Calculated properties

| Compound | Symmetry | Case | Functional | Theoretical lowest direct band-gap energy E_dir [eV] |
|---|---|---|---|---|
| ordered In0.5Al0.5Sb | P-4m2 | 2 GPa | WC | 0.605 |
| GaBiS3 | R3c | 0.5 GPa | PBEsol | 0.945 |